Calculated properties

TiO2-II [Pbcn] / DD-r2SCANH / excess of the least direct gap over the band gap by DD-r2SCANH 0.04 eV
NbZrGe2Sb2 [P4mm] / DFT (PBEsol) / resistivity at 300 K of a square wire 8 nm wide 46.3 μΩ cm